Computed values

1. Cs6OBr4 (space group R-3c, rhombohedral), -1.6% isotropic strain within the (0001) plane: HSE06+D3(BJ) calculated lowest direct bandgap 2.951 eV
2. Hf2CN (space group P4/mmm, tetragonal): DFT-r2SCAN density of states within about 0.2 eV of the Fermi energy 0.208 states/eV per atom, mean carrier speed at the Fermi energy 9.525 10⁵ m/s
3. HfSSe (space group P3m1, trigonal), +4.5% [0001] uniaxial strain: PBE0@PBE calculated lowest direct bandgap 3.197 eV
4. SnAsBr (space group P3m1, trigonal): PBE+D3(BJ) V/N 28 A^3/atom
5. Ca2WN2 (space group C2/m), +3% biaxial strain in the (100) plane: DFT-PBE V/N 18 A^3/atom
6. LaSi2NbO8 (space group I-4m2): DFT-HSE06 calculated E_gap 3.7 eV
7. In4AlAsSb4 (space group R3m): vdW-DF-cx V/N 33 A^3/atom
8. HfZrSi4 (space group C2/m, monoclinic): LAK density of states within about 0.4 eV of the Fermi energy 0.264 states/eV per atom
9. Ruddlesden-Popper MnSr2O4, +1.6% isotropic strain within the (001) plane: DFT-PBE (remark: doubtful) effective mass of electrons 0.37 m0
10. MoW7 (space group C2/m, monoclinic), +1.6% [010] uniaxial strain: EAM (force field) V/N 16 A^3/atom
11. PtTiS2Se2 (space group P2/m, monoclinic): DFT-HSE06 calculated E_gap 0.7 eV
12. RbCdCl3 (space group P63mc), on the lattice of RbCdBr3: HSE06@PBE (remark: doubtful: the cells may differ in a second way, such as a distortion that only some of them made, so their differences needn't come from the stated change) calculated lowest direct bandgap 4.917 eV
13. TlSe (thallium monoselenide) (space group P63/mmc, hexagonal): PBE+D3 calculated E_gap 0.0 eV [experimental value: TlSe (I4/mcm): band gap = 0.74 eV (298 K)]
14. Fe2BiLaO6 (space group R32, rhombohedral): RPBE total magnetic moment per atom 0.7 Bohr magnetons per atom
15. Mo3WO12 (space group Pm, monoclinic), +2% isotropic strain within the (001) plane: rev-vdW-DF2 longest Mo bond length in the first coordination shell 2.211 Å, (001) out-of-plane strain -2.864 %
16. Mg2ScNi (space group P63cm): DFT-PBE E_f -0.2 eV atom⁻¹